Calculated properties

Compound & Space group & System & Theory & Remark & γ_eng at τ_peak [%] \\
\hline
Al₂Cu & I4/mcm, no. 140 & C16 structure, in shear on (110) along [001], other stresses relaxed & RPBE & not checked against measurements; in r2SCAN an instability sets in before the peak & 33.8 \\